First-principles data

tetragonal GaIn2Hf (I-4m2) | PET-OMat-S (machine-learned potential) | formation enthalpy -0.12 eV atom⁻¹
tetragonal Li4Rb2KCsTe4 (I4mm) | r2SCAN meta-GGA | electron band mass 0.27 m_e
tetragonal VRb2F4 (I4/mmm), -1% biaxial strain parallel to (001) | r²SCAN+D3(BJ) | largest on-site spin moment 2.384 μ_B | E_strain 1.427 meV/atom | mean in-plane stress (negative in compression) -1.391 GPa
tetragonal SnMoTi2 (P4/mmm) | HSE06 hybrid DFT | volume 17.1 Å³/atom
hexagonal Zr2N2Te (P6_3/mmc), +2% biaxial strain parallel to (0001) | PET-MAD-S 1.6 (machine-learned potential) | volume 17.2 Å³/atom
orthorhombic CdMg3O4 (Pmmm), -0.75% strain applied along the [100] axis | PET-MAD-S 1.6+D3(BJ) (machine-learned potential) | E_strain 0.492 meV/atom | axial stress under uniaxial loading (tensile positive) -2.041 GPa
monoclinic Ga2InP2As (Cm) | HSE06 hybrid DFT | electron band mass 0.09 m_e
hexagonal Ru4Mo3V (P-6m2) | HSE06 hybrid DFT | density of states N(E) averaged over approximately EF ± 0.2 eV 0.657 states/eV per atom | DOS spin polarization near EF -4.08 % | largest on-site spin moment 1.465 μ_B
rhombohedral CrSiTe3 (R-3), +0.8% strain applied along the [1-100] axis | PET-OMat-S+D3(BJ) (machine-learned potential) | volume 26.0 Å³/atom
SiAsH (P3m1) | RPA@r²SCAN | formation enthalpy -0.01 eV atom⁻¹
CaAg3Al2 (Cmmm) | HSE06 hybrid DFT | theoretical E_gap 0.00 eV
trigonal In4NP2As (P3m1), with the lattice vectors of In4NP2Sb | PET-MAD-S 1.6 (machine-learned potential) (remark: without LO-TO splitting) | top zone-centre optical mode 489 1/cm
orthorhombic Ga2InPtLa (F222) | MS-PBEl | density of states N(E) averaged over approximately EF ± 0.4 eV 0.454 states/eV per atom
GaAlAs2 (I-42d), on the lattice of GaAlP2 | r2SCAN meta-GGA | mean NN distance 2.367 angstrom | average distance from the As site to its 4 nearest neighbors 2.367 angstrom
tetragonal InB3P4 (P-4m2) | GFN1-xTB (tight binding) | frequency of the lowest Γ-point optical mode (negative values denote imaginary frequencies) -82.27 1/cm
rhombohedral TlErSe2 (R-3m) | DFT (PBEsol) | magnetic moment per atom 0.70 Bohr magnetons per atom
L12 Pd3Au | HISS | volume 15.6 Å³/atom
TaNbCo4Al6 (I4/mmm), on the lattice of TaNbRh4Al6 | PET-OMat-S (machine-learned potential) (remark: without LO-TO splitting) | top zone-centre optical mode 319 1/cm
tetragonal SnIn2S (I-42d), -0.75% biaxial strain parallel to (001) | HSE06 hybrid DFT | volume 30.8 Å³/atom
MgHg3Te4 (P3m1) | BLYP | frequency of the lowest Γ-point optical mode (negative values denote imaginary frequencies) 20.25 1/cm
arsenopyrite-type IrN2, +1.5% strain along [100], no Poisson relaxation | B3LYP+SOC (remark: without LO-TO splitting) | top zone-centre optical mode 882 1/cm
Bi2PbSnO6 (R-3) | AM05 | theoretical E_gap 1.69 eV
PbSiS4 (I-4) | DFT (PBEsol) | volume 25.4 Å³/atom
PdCuGa2 (Fm-3m) | DFT-LDA | volume 13.5 Å³/atom